Calculated properties

Compound & Symmetry & System & Theory & Ionisation energy [eV] \\
\hline
tetragonal CuBe2GaTe4 & I-42m, No. 121 & (102)-oriented surface & r2SCAN+rVV10 & 5.1 \\